r2SCAN gives V3Se4 (space group P-1) (+0.75% uniaxial strain along [100]) a calculated band gap of 0.0 eV.
r2SCAN0 gives In4GaP5 (space group I-4) (on the lattice of In4GaAs5) a calculated band gap of 1.7 eV. In the lab, unstrained Ga0.2In0.8P (alloy, F-43m) shows a band gap of 1.54 eV (single crystal, 300 K, direct, absorption).
PBEsol gives Mg4Sn3 (space group Immm) (at 2 GPa) a calculated band gap of 0.0 eV.
PBEsol gives SmYCo (space group Immm, no. 71) (+1% (100) biaxial strain) (remark: doubtful) a calculated band gap of 0.0 eV.
HSEsol predicts that In2MnZnF6 (space group Fm-3m, no. 225) (-2% [110] uniaxial strain) has a calculated band gap of 3.6 eV.
HSE06 predicts that La3Zn4Si2 (space group P-62m) (on the lattice of Sc3Zn4Si2) has a calculated band gap of 0.0 eV.
PBEsol+DMFT gives Ba2CoAgN2 (space group Pmmm, no. 47) a calculated band gap of 0.0 eV.
SCAN+rVV10 predicts that TiTa6Nb2 (space group P-3m1, no. 164) has a calculated band gap of 0.0 eV.
PBEsol gives KCuS (space group Cmcm, no. 63) a calculated band gap of 0.5 eV.
PBEsol predicts that C32H34N2O2Te2 (space group P-1, no. 2) has a calculated band gap of 0.4 eV.
DD-PBE0 predicts that hexagonal lanthanum oxide has a calculated band gap of 5.7 eV. Experiment gives La2O3 (P-3m1) a band gap of 5.8 eV (hexagonal).
PBEsol gives CoNiB (space group Aem2, no. 39) (-0.75% (100) biaxial strain) a calculated band gap of 0.0 eV.
r2SCAN+rVV10 gives Ti2Co3NiAl10 (space group Amm2, no. 38) (+1.6% strain along the [010] axis, no transverse cell relaxation) a calculated band gap of 0.0 eV.
r2SCAN predicts that dicobalt carbide (space group P-31m, no. 162) has a calculated band gap of 0.0 eV.
optPBE-vdW gives Mn2Al (space group I4/mmm, no. 139) (+0.5% (110) biaxial strain) a calculated band gap of 0.0 eV.
HSE06 predicts that Ti2TaMoNi2 (space group P4mm, no. 99) has a calculated band gap of 0.0 eV.
DD-RSH-CAM predicts that BiSb7O12 (space group P1, no. 1) has a calculated band gap of 3.5 eV.
HSE06 predicts that Pb3Cd2S5 (space group R3m) (on the lattice of Pb3Zn2S5) has a calculated band gap of 1.6 eV.
evGW@r2SCAN gives KAgHgS2 (space group C2/m) (-1.5% biaxial strain in the (010) plane) a calculated band gap of 1.2 eV.
PBEsol gives MgHgSe2 (space group Cc) a calculated band gap of 0.6 eV.
WC predicts that TiMnRh2 (space group P4/mmm, no. 123) (at the lattice parameters of ScMnRh2) has a calculated band gap of 0.0 eV.
GW (G₀W₀@r2SCAN) predicts that Zn2Cd3SeTe4 (space group Cm, no. 8) has a calculated band gap of 1.8 eV.
HSE06 predicts that Pb2Cd2SnSe5 (space group R3m) (R3m order with 12% unlike pairs) has a calculated band gap of 0.8 eV.
HSE06 gives anti-CdI2-type tantalum hemicarbide ((10-10)-plane biaxial strain: -4.5%, cell clamped out of plane) a calculated band gap of 0.0 eV. When unstrained Ta2C (P-3m1) is measured, the band gap is 0 eV (a metal, no gap).
LDA predicts that ZnYGaSe2Te2 (space group C2, no. 5) has a calculated band gap of 1.0 eV.
OFR2 predicts that Sn2HgBi2 (space group I4/mmm, no. 139) has a calculated band gap of 0.0 eV.
WC gives LiMgPdSn (space group P4222) a calculated band gap of 0.0 eV.
PBEsol predicts that Pr2O2S (space group P-3m1) (+1% biaxial strain in the (11-20) plane) has a calculated band gap of 0.0 eV.
HSE06 gives Sc2SnO (space group P63/mmc, no. 194) a calculated band gap of 0.0 eV.
PBEsol gives RbTaBr6 (space group R-3m, no. 166) (at the lattice parameters of RbTaCl6) a calculated band gap of 1.3 eV.
HSE06 gives FePdNi (space group I4mm, no. 107) a calculated band gap of 0.0 eV.
B3LYP gives Na3Cu3Sb2Se2S6 (space group P1, no. 1) a calculated band gap of 1.7 eV.